When Cu3In [I4/mmm] is calculated with HSE12 (remark: without LO-TO splitting), the highest zone-center phonon is 200 cm⁻¹.

When ZnGa2SeS3 [Cm] is calculated with r2SCAN (remark: without LO-TO splitting), the highest zone-center phonon is 352 cm⁻¹.